Relaxed structures from a DFT study of W on Ge's site in Ge4SeS3 (P-1)

They can include metastable forms and reference structures, such as a clean host or a free molecule. Learned potentials proposed many of the starting structures, and made any amorphous part.

A periodic cell (Ge31S24Se8W, charge -1, atomic moments summing to 0.9 μB), relaxed in r2SCAN+rVV10 with forces of up to 0.16 eV/Å left:
64
Lattice="2.3529 -11.3034 -0.0003 -11.5463 -0.0593 -0.0006 -3.515 2.8268 -10.6645" pbc="T T T"
W -1.352 -7.16 -10.189
Ge -10.341 -4.629 -9.458
Ge -5.686 1.058 -9.474
Ge -6.754 -7.476 -9.416
Ge -13.702 -1.911 -9.388
Ge -8.002 -1.809 -9.418
S -3.492 -7.87 -9.255
Ge -4.487 -4.647 -9.345
Ge -11.321 0.903 -9.319
S -12.707 -4.953 -9.239
S -9.077 -7.955 -9.097
S -6.873 -5.05 -9.051
S -10.372 -2.209 -9.071
S -4.562 -2.23 -9.063
S -13.714 0.484 -9.108
S -8.076 0.593 -9.089
Se -0.614 -7.751 -7.675
S -9.781 -5.062 -7.102
S -5.119 0.646 -7.113
S -3.914 -5.076 -7.019
Se -6.252 -7.86 -6.913
Ge -9.78 -7.477 -6.861
Se -7.478 -2.19 -6.922
Se -1.695 -2.199 -6.89
S -10.858 0.569 -6.949
Ge -2.758 1.152 -6.872
Ge -3.712 -7.482 -6.825
Ge -1.52 -4.756 -6.79
Ge -7.414 -4.734 -6.712
Ge -10.727 -1.845 -6.694
Ge -4.952 -1.74 -6.722
Ge -8.469 0.927 -6.716
Ge -8.854 -1.141 -3.991
Ge -9.939 -9.522 -3.858
Ge -4.235 -9.465 -3.856
Ge -7.731 -6.842 -3.874
Ge -1.98 -6.688 -3.902
Ge -5.319 -3.859 -3.938
Ge -3.026 -1.057 -3.929
Ge -11.166 -3.813 -3.843
Se -11.002 -6.377 -3.726
Se -5.213 -6.392 -3.695
Se -6.346 -0.706 -3.744
S -1.83 -9.091 -3.634
S -8.747 -3.536 -3.645
S -2.942 -3.467 -3.617
Se -12.105 -0.67 -3.48
S -7.622 -9.214 -3.396
S -8.134 -6.311 -1.554
S -5.804 -3.525 -1.585
S -9.13 -0.806 -1.573
S -3.528 -0.629 -1.594
S -4.713 -9.195 -1.491
S -2.335 -6.303 -1.542
S -0.039 -3.408 -1.484
S 1.044 -9.034 -1.422
Ge -1.397 -9.511 -1.262
Ge -8.202 -3.899 -1.291
Ge -5.876 -1.099 -1.252
Ge -4.724 -6.803 -1.191
Ge 1.003 -6.553 -1.213
Ge -2.386 -3.849 -1.244
Ge -7.279 -9.872 -1.029
Ge -11.426 -0.783 -0.952

A periodic cell (Ge31S24Se8W, charge +1, atomic moments summing to 2.4 μB), relaxed in r2SCAN+rVV10 with forces of up to 0.15 eV/Å left:
64
Lattice="2.3529 -11.3034 -0.0003 -11.5463 -0.0593 -0.0006 -3.515 2.8268 -10.6645" pbc="T T T"
W -1.317 -7.192 -10.121
Ge -6.765 -7.456 -9.432
Ge -10.273 -4.611 -9.427
Ge -4.533 -4.594 -9.371
Ge -7.996 -1.809 -9.406
Ge -2.208 -1.81 -9.4
Ge -5.691 1.004 -9.418
S -12.697 -4.991 -9.254
Ge -11.337 0.918 -9.305
S -3.471 -7.852 -9.233
S -9.086 -7.946 -9.105
S -6.9 -5.033 -9.063
S -10.376 -2.215 -9.081
S -4.606 -2.184 -9.066
S -13.755 0.519 -9.117
S -8.066 0.605 -9.081
Se -0.589 -7.741 -7.63
S -9.789 -5.065 -7.084
S -5.143 0.664 -7.072
S -3.946 -5.05 -7.034
Se -6.246 -7.838 -6.938
Se -7.505 -2.173 -6.908
Se -1.723 -2.163 -6.911
S -10.866 0.566 -6.942
Ge -2.781 1.143 -6.853
Ge -9.739 -7.469 -6.844
Ge -3.724 -7.442 -6.789
Ge -1.575 -4.713 -6.792
Ge -7.412 -4.717 -6.715
Ge -10.746 -1.85 -6.703
Ge -4.981 -1.741 -6.708
Ge -8.476 0.95 -6.709
Ge -5.314 -3.864 -3.953
Ge -8.815 -1.174 -4.03
Ge -9.901 -9.535 -3.871
Ge -4.243 -9.496 -3.872
Ge -7.729 -6.791 -3.889
Ge -1.995 -6.685 -3.866
Ge -11.119 -3.848 -3.886
Ge -3.071 -1.064 -3.935
Se -11.012 -6.388 -3.666
Se -5.207 -6.402 -3.718
Se -6.334 -0.723 -3.714
S -1.869 -9.083 -3.573
S -8.726 -3.558 -3.635
S -2.938 -3.465 -3.628
Se -12.111 -0.717 -3.548
S -7.576 -9.194 -3.444
S -5.784 -3.535 -1.586
S -9.158 -0.782 -1.602
S -3.506 -0.656 -1.58
S -4.755 -9.169 -1.465
S 1.091 -9.101 -1.463
S -8.096 -6.334 -1.542
S -2.37 -6.265 -1.517
S -0.05 -3.391 -1.47
Ge -8.171 -3.916 -1.268
Ge -7.063 -9.772 -1.161
Ge -1.354 -9.564 -1.213
Ge -10.474 -6.676 -1.156
Ge -4.77 -6.703 -1.198
Ge -2.478 -3.826 -1.248
Ge -5.86 -1.126 -1.218
Ge -11.464 -1.067 -1.134

A periodic cell (Ge31S24Se8W, charge +3, atomic moments summing to 0.8 μB), relaxed in r2SCAN+rVV10 with forces of up to 0.10 eV/Å left:
64
Lattice="2.3529 -11.3034 -0.0003 -11.5463 -0.0593 -0.0006 -3.515 2.8268 -10.6645" pbc="T T T"
Ge -6.894 -7.155 -9.979
Ge -2.49 -1.721 -9.821
Ge -4.54 -4.581 -9.541
Ge -8.017 -1.792 -9.436
Ge -11.614 1.099 -9.409
Ge -10.092 -4.698 -9.289
Ge -5.622 0.883 -9.288
S -6.902 -4.913 -9.194
S -4.711 -2.197 -9.178
S -9.704 -7.796 -9.076
S -10.38 -2.29 -9.095
S -8.037 0.63 -9.092
S -2.964 -8.017 -9.019
S -12.387 -5.491 -8.996
S -14.049 1.008 -9.014
W -12.137 -7.855 -8.731
Se -6.403 -7.764 -7.307
Se -1.811 -2.091 -7.211
S -3.944 -5.033 -7.145
S -11.001 0.656 -7.1
S -9.589 -5.064 -6.916
Se -7.515 -2.17 -6.944
S -5.155 0.502 -6.906
Ge -3.927 -7.391 -6.755
Ge -10.861 -1.755 -6.789
Ge -8.625 1.056 -6.784
Ge -9.289 -7.393 -6.709
Ge -7.218 -4.662 -6.719
Ge -1.646 -4.591 -6.742
Ge -5.01 -1.905 -6.716
Ge -2.825 0.715 -6.634
Se -0.467 -7.865 -6.433
Ge -7.705 -6.803 -3.963
Ge -5.315 -3.866 -4.016
Ge -8.834 -1.145 -4.012
Ge -3.064 -1.083 -3.996
Ge -9.957 -9.488 -3.887
Ge -4.135 -9.543 -3.926
Ge -11.066 -3.857 -3.913
Ge -1.974 -6.674 -3.794
Se -5.188 -6.409 -3.816
Se -12.122 -0.725 -3.768
S -7.565 -9.182 -3.667
S -8.695 -3.547 -3.66
S -2.928 -3.474 -3.718
Se -6.323 -0.754 -3.74
Se -10.993 -6.357 -3.564
S -1.806 -9.104 -3.493
S -4.691 -9.155 -1.553
S -8.065 -6.37 -1.595
S -5.761 -3.557 -1.624
S -9.256 -0.695 -1.642
S -3.45 -0.68 -1.625
S 1.126 -9.129 -1.472
S -2.377 -6.26 -1.5
S -0.047 -3.409 -1.535
Ge -7.087 -9.593 -1.33
Ge -4.776 -6.687 -1.262
Ge -8.148 -3.915 -1.32
Ge -2.476 -3.807 -1.303
Ge -5.851 -1.162 -1.275
Ge -11.633 -1.043 -1.299
Ge -1.215 -9.635 -1.243
Ge -10.382 -6.778 -1.168

A periodic cell (Ge31S24Se8W, charge +4), relaxed in r2SCAN+rVV10:
64
Lattice="2.3529 -11.3034 -0.0003 -11.5463 -0.0593 -0.0006 -3.515 2.8268 -10.6645" pbc="T T T"
Ge -1.122 -7.287 -9.472
Ge -8.117 -1.783 -9.401
Ge -2.242 -1.804 -9.402
Ge -5.763 1.041 -9.437
Ge -6.783 -7.417 -9.329
Ge -4.533 -4.691 -9.315
Ge -10.304 -4.561 -9.314
Ge -11.368 1.005 -9.338
S -3.43 -7.846 -9.18
S -4.635 -2.243 -9.151
S -9.172 -7.85 -9.104
S -13.789 0.572 -9.141
S -8.1 0.66 -9.081
S -12.722 -5.005 -9.019
S -6.912 -5.009 -8.987
S -10.486 -2.163 -9.022
S -5.147 0.608 -7.17
Se -0.536 -7.809 -7.094
S -9.817 -5.001 -6.993
S -4.02 -5.042 -6.976
Se -6.334 -7.794 -6.863
Se -7.574 -2.121 -6.939
S -10.926 0.644 -6.942
Ge -3.819 -7.452 -6.764
Se -1.793 -2.139 -6.804
Ge -5.067 -1.78 -6.802
Ge -2.776 0.968 -6.839
Ge -9.602 -7.4 -6.742
Ge -1.681 -4.678 -6.653
Ge -8.546 0.998 -6.69
Ge -7.447 -4.638 -6.615
Ge -10.782 -1.761 -6.639
S -1.885 -9.043 -4.175
Ge -2.89 -1.349 -4.238
Ge -1.912 -6.368 -4.076
Ge -4.356 -9.595 -3.95
Ge -11.086 -3.754 -3.957
Ge -8.988 -1.094 -3.969
Ge -9.873 -9.573 -3.95
Se -10.966 -6.284 -3.862
Ge -5.211 -3.958 -3.886
Se -6.454 -0.766 -3.85
Ge -7.657 -6.848 -3.838
S -8.73 -3.466 -3.663
Se -5.129 -6.48 -3.542
S -2.812 -3.641 -3.456
Se -12.155 -0.736 -3.5
S -7.606 -9.211 -3.308
W -1.692 -9.22 -1.996
S -3.793 -0.147 -1.688
S 0.612 -8.916 -1.641
S -2.068 -6.746 -1.632
S -5.801 -3.461 -1.579
S -4.047 -9.332 -1.532
S -8.171 -6.298 -1.546
S 0.085 -3.53 -1.479
S -9.23 -0.743 -1.485
Ge -6.053 -1.076 -1.371
Ge 0.981 -6.494 -1.344
Ge -8.2 -3.876 -1.3
Ge -4.452 -6.891 -1.092
Ge -2.177 -3.928 -0.963
Ge -11.542 -1.214 -0.95
Ge -7.062 -9.794 -0.84

A periodic cell (Ge31S24Se8W, charge +2, atomic moments summing to 1.7 μB), relaxed in r2SCAN+rVV10 with forces of up to 0.18 eV/Å left:
64
Lattice="2.3529 -11.3034 -0.0003 -11.5463 -0.0593 -0.0006 -3.515 2.8268 -10.6645" pbc="T T T"
Ge -6.846 -7.249 -9.571
Ge -4.706 -4.66 -9.54
Ge -13.733 -1.88 -9.461
Ge -8.057 -1.789 -9.473
Ge -5.711 0.939 -9.49
Ge -12.558 -7.443 -9.419
Ge -10.296 -4.631 -9.373
Ge -11.399 0.986 -9.428
S -9.164 -7.855 -9.209
S -3.459 -7.865 -9.228
S -4.599 -2.279 -9.217
S -13.799 0.565 -9.159
S -7.024 -4.923 -9.108
S -10.42 -2.218 -9.104
S -8.096 0.63 -9.135
S -12.674 -5.055 -9.049
S -4.06 -5.027 -7.25
Se -6.375 -7.77 -7.135
S -10.918 0.615 -7.055
S -5.127 0.6 -7.136
Se -0.559 -7.823 -6.962
S -9.783 -5.066 -7.023
Se -7.526 -2.115 -6.976
Se -1.764 -2.136 -6.953
Ge -9.566 -7.465 -6.793
Ge -3.924 -7.356 -6.76
Ge -4.999 -1.811 -6.811
Ge -2.756 0.948 -6.813
Ge -8.547 1.005 -6.778
Ge -1.696 -4.661 -6.721
Ge -7.424 -4.631 -6.676
Ge -10.782 -1.794 -6.741
Ge -7.783 -6.728 -3.98
Ge -11.112 -3.932 -3.988
Ge -5.354 -3.798 -3.995
Ge -8.852 -1.085 -3.977
Ge -9.947 -9.626 -3.877
Ge -3.081 -1.025 -3.902
Ge -3.966 -9.501 -3.773
Se -5.244 -6.35 -3.839
S -7.62 -9.144 -3.69
Ge -1.926 -6.904 -3.743
Se -10.978 -6.481 -3.684
S -8.733 -3.501 -3.705
S -2.971 -3.431 -3.681
Se -12.094 -0.805 -3.72
Se -6.315 -0.708 -3.7
S -1.752 -9.166 -2.811
S -4.757 -9.095 -1.554
S -8.083 -6.288 -1.604
S -5.814 -3.505 -1.618
S -0.02 -3.542 -1.615
S -9.223 -0.689 -1.603
S -2.428 -6.202 -1.528
S 1.206 -9.127 -1.419
S -3.407 -0.716 -1.437
Ge -7.084 -9.573 -1.304
Ge -4.824 -6.639 -1.32
Ge -8.208 -3.863 -1.343
Ge -2.447 -3.812 -1.321
Ge -10.42 -6.663 -1.196
Ge -11.558 -1.203 -1.208
Ge -5.853 -1.124 -1.207
W -0.865 -9.763 -0.649

A periodic cell (Ge31S24Se8W, atomic moments summing to 1.6 μB), relaxed in r2SCAN+rVV10:
64
Lattice="2.3529 -11.3034 -0.0003 -11.5463 -0.0593 -0.0006 -3.515 2.8268 -10.6645" pbc="T T T"
Ge -6.674 -7.183 -9.655
Ge -4.713 -4.803 -9.607
Ge -12.477 -7.478 -9.478
Ge -8.032 -1.798 -9.451
Ge -2.254 -1.802 -9.48
Ge -5.655 0.903 -9.453
Ge -10.263 -4.65 -9.369
Ge -11.422 1.038 -9.441
S -3.365 -7.899 -9.24
S -9.126 -7.847 -9.191
S -4.627 -2.271 -9.201
S -12.639 -5.072 -9.081
S -7.047 -4.897 -9.108
S -10.402 -2.227 -9.103
S -13.82 0.582 -9.138
S -8.062 0.622 -9.125
S -4.038 -5.067 -7.294
Se -6.321 -7.771 -7.192
S -10.912 0.621 -7.07
S -5.128 0.602 -7.09
Se -0.544 -7.831 -6.965
S -9.785 -5.062 -7.008
Se -1.758 -2.154 -6.97
Se -7.525 -2.121 -6.952
Ge -9.556 -7.484 -6.808
Ge -3.86 -7.404 -6.832
Ge -1.688 -4.684 -6.763
Ge -4.984 -1.822 -6.826
Ge -2.744 0.946 -6.782
Ge -8.541 1.015 -6.782
Ge -7.425 -4.645 -6.687
Ge -10.783 -1.788 -6.748
Ge -7.778 -6.725 -3.958
Ge -11.137 -3.907 -3.97
Ge -5.379 -3.798 -3.983
Ge -10.037 -9.516 -3.853
Ge -8.855 -1.069 -3.949
Ge -3.122 -1.001 -3.855
Ge -3.936 -9.475 -3.77
Se -5.242 -6.342 -3.838
S -7.653 -9.121 -3.667
Ge -1.91 -6.932 -3.749
Se -10.973 -6.43 -3.659
S -8.756 -3.491 -3.682
S -3 -3.427 -3.676
Se -12.141 -0.74 -3.734
Se -6.336 -0.702 -3.665
S -1.717 -9.176 -2.873
S -4.765 -9.081 -1.567
S -8.079 -6.3 -1.589
S -5.832 -3.534 -1.611
S -0.058 -3.487 -1.612
S -9.269 -0.663 -1.599
S -2.438 -6.204 -1.539
S 1.197 -9.137 -1.42
S -3.455 -0.731 -1.423
Ge -7.106 -9.539 -1.3
Ge -4.83 -6.637 -1.326
Ge -8.219 -3.89 -1.323
Ge -2.478 -3.808 -1.322
Ge -11.628 -1.136 -1.265
Ge -10.435 -6.816 -1.159
Ge -5.808 -1.125 -1.169
W -0.976 -9.774 -0.547

A periodic cell (Ge31S24Se8W, charge -2), relaxed in r2SCAN+rVV10 with forces of up to 0.19 eV/Å left:
64
Lattice="2.3529 -11.3034 -0.0003 -11.5463 -0.0593 -0.0006 -3.515 2.8268 -10.6645" pbc="T T T"
Ge -6.492 -7.133 -9.775
Ge -4.706 -4.994 -9.727
Ge -12.429 -7.53 -9.468
Ge -2.285 -1.798 -9.458
Ge -10.223 -4.682 -9.354
Ge -7.988 -1.8 -9.44
Ge -5.599 0.867 -9.43
Ge -11.444 1.082 -9.438
S -3.301 -7.929 -9.349
S -9.151 -7.87 -9.165
S -4.601 -2.212 -9.177
S -12.595 -5.101 -9.086
S -7.027 -4.896 -9.11
S -10.367 -2.243 -9.109
S -13.839 0.593 -9.118
S -8.028 0.605 -9.121
S -4.004 -5.122 -7.354
Se -6.264 -7.776 -7.233
S -10.894 0.605 -7.085
S -5.13 0.608 -7.055
S -9.746 -5.088 -7
Se -1.73 -2.166 -6.965
Se -0.536 -7.83 -6.937
Ge -3.791 -7.465 -6.939
Se -7.495 -2.135 -6.948
Ge -9.53 -7.53 -6.827
Ge -1.693 -4.712 -6.786
Ge -10.754 -1.8 -6.767
Ge -4.939 -1.837 -6.844
Ge -2.75 0.946 -6.761
Ge -8.523 1.039 -6.793
Ge -7.368 -4.676 -6.717
Ge -7.815 -6.693 -3.966
Ge -11.169 -3.893 -3.969
Ge -5.418 -3.787 -3.992
Ge -8.879 -1.048 -3.96
Ge -10.102 -9.45 -3.856
Ge -3.205 -0.977 -3.877
Ge -3.926 -9.442 -3.788
Se -5.273 -6.325 -3.848
Se -12.214 -0.693 -3.76
S -7.703 -9.088 -3.702
Ge -1.957 -6.935 -3.742
S -8.789 -3.468 -3.675
S -3.043 -3.394 -3.69
Se -11.011 -6.407 -3.636
Se -6.372 -0.682 -3.646
S -1.708 -9.174 -2.851
S -4.826 -9.054 -1.625
S -8.101 -6.282 -1.591
S -2.484 -6.17 -1.559
S -5.86 -3.526 -1.618
S -0.107 -3.449 -1.627
S -9.324 -0.625 -1.621
S 1.235 -9.135 -1.417
S -3.458 -0.787 -1.429
Ge -7.165 -9.496 -1.324
Ge -4.867 -6.621 -1.341
Ge -8.235 -3.878 -1.309
Ge -2.528 -3.774 -1.314
Ge -11.688 -1.089 -1.304
Ge 1.073 -6.767 -1.131
Ge -5.807 -1.086 -1.145
W -0.973 -9.801 -0.565

A periodic cell (Ge31S24Se8W, charge -1, atomic moments summing to 0.8 μB), relaxed in r2SCAN+rVV10 with forces of up to 0.14 eV/Å left:
64
Lattice="2.3529 -11.3034 -0.0003 -11.5463 -0.0593 -0.0006 -3.515 2.8268 -10.6645" pbc="T T T"
Ge -6.607 -7.121 -9.686
Ge -4.724 -4.935 -9.689
Ge -12.479 -7.496 -9.469
Ge -2.255 -1.821 -9.467
Ge -5.625 0.875 -9.451
Ge -8.015 -1.794 -9.439
Ge -11.42 1.056 -9.437
S -3.355 -7.94 -9.266
Ge -10.254 -4.666 -9.348
S -9.136 -7.85 -9.177
S -4.596 -2.299 -9.202
S -12.627 -5.08 -9.067
S -7.049 -4.883 -9.084
S -10.389 -2.234 -9.097
S -13.817 0.581 -9.135
S -8.047 0.617 -9.117
S -4.021 -5.112 -7.3
Se -6.293 -7.764 -7.199
S -10.902 0.617 -7.068
S -5.109 0.569 -7.085
Se -0.544 -7.838 -6.954
S -9.778 -5.073 -6.988
Se -1.749 -2.161 -6.957
Se -7.506 -2.129 -6.946
Ge -9.551 -7.501 -6.809
Ge -3.825 -7.429 -6.84
Ge -1.7 -4.704 -6.751
Ge -4.949 -1.861 -6.848
Ge -2.736 0.935 -6.781
Ge -8.532 1.036 -6.782
Ge -7.407 -4.657 -6.674
Ge -10.771 -1.789 -6.748
Ge -11.155 -3.903 -3.96
Ge -5.39 -3.799 -3.982
Ge -7.79 -6.714 -3.946
Ge -8.858 -1.063 -3.949
Ge -3.162 -0.982 -3.87
Ge -10.054 -9.497 -3.826
Ge -3.903 -9.462 -3.761
Se -5.254 -6.344 -3.821
S -7.66 -9.111 -3.67
Ge -1.942 -6.93 -3.736
S -8.769 -3.485 -3.672
S -3.018 -3.402 -3.68
Se -12.169 -0.722 -3.733
Se -6.34 -0.701 -3.662
Se -10.995 -6.422 -3.642
S -1.696 -9.177 -2.85
S -4.768 -9.079 -1.574
S -8.088 -6.291 -1.579
S -5.835 -3.528 -1.608
S -0.079 -3.472 -1.609
S -9.279 -0.65 -1.603
S -2.464 -6.174 -1.545
S 1.216 -9.126 -1.391
S -3.442 -0.753 -1.431
Ge -7.106 -9.525 -1.305
Ge -4.838 -6.628 -1.313
Ge -8.216 -3.885 -1.311
Ge -2.507 -3.781 -1.315
Ge -11.643 -1.121 -1.272
Ge -5.793 -1.104 -1.169
Ge 1.089 -6.753 -1.141
W -0.958 -9.775 -0.505

A periodic cell (Ge31S24Se8W, charge +1, atomic moments summing to 2.4 μB), relaxed in r2SCAN+rVV10 with forces of up to 0.14 eV/Å left:
64
Lattice="2.3529 -11.3034 -0.0003 -11.5463 -0.0593 -0.0006 -3.515 2.8268 -10.6645" pbc="T T T"
Ge -6.803 -7.236 -9.557
Ge -12.522 -7.445 -9.526
Ge -4.702 -4.668 -9.507
Ge -13.724 -1.892 -9.472
Ge -8.045 -1.782 -9.469
Ge -5.685 0.936 -9.487
Ge -10.285 -4.627 -9.382
Ge -11.371 0.971 -9.431
S -9.1 -7.866 -9.209
S -3.397 -7.875 -9.226
S -4.596 -2.288 -9.207
S -13.779 0.551 -9.159
S -12.659 -5.053 -9.081
S -7.021 -4.92 -9.069
S -10.411 -2.212 -9.1
S -8.077 0.634 -9.117
S -4.027 -5.054 -7.236
Se -6.311 -7.776 -7.136
S -10.904 0.62 -7.053
S -5.103 0.586 -7.132
Se -0.503 -7.832 -7.02
S -9.789 -5.058 -7.023
Se -1.752 -2.153 -6.955
Se -7.523 -2.111 -6.965
Ge -9.54 -7.468 -6.794
Ge -3.842 -7.404 -6.806
Ge -4.988 -1.818 -6.801
Ge -2.722 0.947 -6.815
Ge -8.528 0.998 -6.762
Ge -1.661 -4.684 -6.746
Ge -10.777 -1.789 -6.733
Ge -7.439 -4.628 -6.645
Ge -7.789 -6.732 -3.955
Ge -11.13 -3.908 -3.975
Ge -5.369 -3.803 -3.98
Ge -8.866 -1.069 -3.961
Ge -10.042 -9.53 -3.863
Ge -3.117 -1.014 -3.872
Ge -3.952 -9.47 -3.788
Ge -1.926 -6.933 -3.768
Se -5.251 -6.345 -3.824
S -7.663 -9.127 -3.663
Se -10.983 -6.449 -3.698
S -8.748 -3.491 -3.693
S -2.988 -3.433 -3.673
Se -12.147 -0.748 -3.716
Se -6.339 -0.7 -3.7
S -1.722 -9.189 -2.891
S -4.761 -9.087 -1.572
S -8.1 -6.304 -1.588
S -5.837 -3.518 -1.607
S -0.042 -3.506 -1.614
S -9.255 -0.674 -1.6
S -2.421 -6.222 -1.542
S 1.182 -9.129 -1.419
S -3.468 -0.729 -1.416
Ge -7.098 -9.554 -1.303
Ge -4.818 -6.646 -1.323
Ge -8.231 -3.887 -1.334
Ge -2.461 -3.827 -1.325
Ge -10.459 -6.736 -1.214
Ge -11.603 -1.161 -1.241
Ge -5.884 -1.125 -1.22
W -0.994 -9.764 -0.578

A periodic cell (Ge31S24Se8W, charge +3, atomic moments summing to 0.8 μB), relaxed in r2SCAN+rVV10:
64
Lattice="2.3529 -11.3034 -0.0003 -11.5463 -0.0593 -0.0006 -3.515 2.8268 -10.6645" pbc="T T T"
Ge -1.131 -7.287 -9.482
Ge -8.092 -1.78 -9.4
Ge -2.25 -1.795 -9.422
Ge -5.769 1.043 -9.429
Ge -6.798 -7.43 -9.35
Ge -4.547 -4.688 -9.322
Ge -10.307 -4.584 -9.311
Ge -11.394 0.981 -9.346
S -3.445 -7.843 -9.163
S -4.641 -2.244 -9.151
S -9.176 -7.867 -9.105
S -13.825 0.579 -9.136
S -8.112 0.666 -9.065
S -12.733 -5 -9.012
S -6.926 -5.013 -8.991
S -10.462 -2.183 -9.029
Se -0.547 -7.804 -7.088
S -5.161 0.613 -7.147
S -9.812 -5.016 -6.981
S -4.033 -5.033 -6.984
Se -6.343 -7.798 -6.875
Se -7.568 -2.127 -6.92
S -10.936 0.633 -6.941
Ge -3.827 -7.446 -6.759
Se -1.797 -2.128 -6.82
Ge -5.064 -1.775 -6.787
Ge -2.783 0.97 -6.833
Ge -9.611 -7.415 -6.738
Ge -1.689 -4.66 -6.654
Ge -8.562 0.993 -6.684
Ge -7.439 -4.649 -6.62
Ge -10.787 -1.77 -6.644
S -1.854 -9.031 -4.163
Ge -2.921 -1.304 -4.175
Ge -1.907 -6.374 -4.069
Ge -4.345 -9.595 -3.956
Ge -8.944 -1.109 -3.963
Ge -9.883 -9.561 -3.907
Ge -5.218 -3.923 -3.874
Ge -11.065 -3.772 -3.944
Ge -7.673 -6.848 -3.839
Se -10.966 -6.294 -3.83
Se -6.432 -0.75 -3.799
Se -5.148 -6.454 -3.608
S -8.702 -3.486 -3.645
Se -12.13 -0.747 -3.58
S -2.815 -3.619 -3.467
S -7.583 -9.216 -3.33
W -1.675 -9.199 -1.986
S -3.753 -0.188 -1.695
S -4.084 -9.263 -1.566
S 0.681 -8.959 -1.613
S -2.131 -6.72 -1.638
S -5.769 -3.469 -1.567
S -8.148 -6.32 -1.539
S 0.089 -3.51 -1.479
S -9.251 -0.759 -1.491
Ge 0.999 -6.56 -1.308
Ge -8.164 -3.889 -1.283
Ge -5.986 -1.045 -1.295
Ge -4.529 -6.856 -1.152
Ge -2.173 -3.969 -0.99
Ge -11.597 -1.174 -1.047
Ge -7.02 -9.797 -0.888

A periodic cell (Ge31S24Se8W, charge -2), relaxed in r2SCAN+rVV10:
64
Lattice="2.3529 -11.3034 -0.0003 -11.5463 -0.0593 -0.0006 -3.515 2.8268 -10.6645" pbc="T T T"
Ge -6.505 -7.112 -9.785
Ge -4.708 -4.943 -9.737
Ge -12.442 -7.518 -9.49
Ge -2.249 -1.815 -9.457
Ge -5.625 0.88 -9.451
Ge -10.228 -4.678 -9.352
Ge -7.994 -1.782 -9.448
Ge -11.404 1.067 -9.425
S -3.305 -7.924 -9.328
S -9.114 -7.873 -9.169
S -4.578 -2.258 -9.193
S -12.6 -5.093 -9.083
S -7.038 -4.885 -9.11
S -10.367 -2.239 -9.103
S -13.812 0.577 -9.131
S -8.043 0.623 -9.12
S -4.007 -5.123 -7.336
Se -6.258 -7.758 -7.228
S -10.89 0.61 -7.063
S -5.122 0.592 -7.083
Se -0.528 -7.839 -6.964
S -9.757 -5.092 -6.996
Se -1.734 -2.17 -6.954
Se -7.496 -2.127 -6.958
Ge -3.795 -7.453 -6.892
Ge -4.941 -1.846 -6.854
Ge -9.529 -7.531 -6.828
Ge -1.696 -4.72 -6.775
Ge -10.755 -1.8 -6.755
Ge -2.751 0.939 -6.78
Ge -8.517 1.054 -6.783
Ge -7.382 -4.668 -6.715
Ge -7.778 -6.698 -3.966
Ge -11.15 -3.903 -3.961
Ge -5.377 -3.788 -4.001
Ge -8.86 -1.046 -3.959
Ge -10.066 -9.462 -3.855
Ge -3.166 -0.966 -3.862
Ge -3.9 -9.429 -3.792
Ge -1.928 -6.945 -3.76
Se -5.244 -6.324 -3.828
S -7.676 -9.096 -3.69
S -8.77 -3.469 -3.686
S -3.01 -3.386 -3.684
Se -12.177 -0.7 -3.734
Se -6.343 -0.673 -3.681
Se -10.99 -6.425 -3.644
S -1.692 -9.175 -2.837
S -4.799 -9.051 -1.621
S -8.076 -6.285 -1.594
S -2.454 -6.165 -1.565
S -5.842 -3.515 -1.631
S -0.072 -3.457 -1.613
S -9.283 -0.635 -1.612
S 1.238 -9.148 -1.416
S -3.45 -0.757 -1.421
Ge -7.127 -9.499 -1.312
Ge -4.822 -6.616 -1.325
Ge -8.219 -3.882 -1.325
Ge -2.503 -3.769 -1.31
Ge -11.637 -1.103 -1.27
Ge -5.808 -1.079 -1.185
Ge 1.089 -6.782 -1.137
W -0.957 -9.786 -0.542

A periodic cell (Ge31S24Se8W, charge +4), relaxed in r2SCAN+rVV10 with forces of up to 0.12 eV/Å left:
64
Lattice="2.3529 -11.3034 -0.0003 -11.5463 -0.0593 -0.0006 -3.515 2.8268 -10.6645" pbc="T T T"
Ge -1.132 -7.292 -9.47
Ge -6.859 -7.195 -9.534
Ge -4.757 -4.634 -9.457
Ge -2.263 -1.773 -9.511
Ge -8.063 -1.767 -9.419
Ge -11.431 1.002 -9.404
Ge -5.788 1.062 -9.419
Ge -10.333 -4.625 -9.331
S -9.161 -7.861 -9.201
S -3.541 -7.769 -9.159
S -4.639 -2.237 -9.202
S -13.83 0.598 -9.175
S -7.074 -4.892 -9.051
S -8.143 0.655 -9.054
S -12.722 -4.987 -9.01
S -10.425 -2.209 -9.023
S -4.115 -4.935 -7.162
Se -6.432 -7.749 -7.107
S -5.184 0.667 -7.106
Se -0.592 -7.821 -7.004
S -9.818 -5.078 -6.979
Se -1.721 -2.167 -6.916
Se -7.515 -2.108 -6.933
S -10.877 0.58 -6.935
Ge -9.628 -7.466 -6.792
Ge -5.017 -1.742 -6.812
Ge -2.826 0.998 -6.848
Ge -1.72 -4.715 -6.667
Ge -8.456 1.04 -6.695
Ge -4.036 -7.247 -6.577
Ge -7.454 -4.64 -6.611
Ge -10.712 -1.876 -6.648
Ge -9.559 -9.835 -4.753
Ge -2.742 -1.339 -4.591
Ge -5.294 -3.798 -4.058
Ge -7.783 -6.783 -4.002
Ge -11.045 -3.98 -3.976
Ge -8.793 -1.139 -3.98
S -7.458 -9.191 -3.779
Se -5.261 -6.332 -3.835
S -2.855 -3.636 -3.82
Se -11.931 -0.897 -3.782
Ge -4.091 -9.443 -3.672
Ge -1.955 -6.799 -3.654
Se -10.999 -6.597 -3.666
S -8.667 -3.556 -3.713
Se -6.226 -0.631 -3.689
S -1.938 -9.023 -2.535
S -5.753 -3.504 -1.661
S -8.077 -6.364 -1.609
S 0.041 -3.57 -1.597
S -9.154 -0.736 -1.601
S -4.868 -9.061 -1.453
Ge -7.174 -9.624 -1.36
S -2.458 -6.104 -1.438
Ge -8.148 -3.926 -1.367
Ge -2.42 -3.724 -1.416
S -3.416 -0.676 -1.36
S 1.134 -9.166 -1.284
Ge -4.873 -6.579 -1.284
Ge -5.978 -1.149 -1.258
Ge -10.425 -6.623 -1.212
Ge -11.497 -1.22 -1.216
W -0.844 -9.897 -0.705
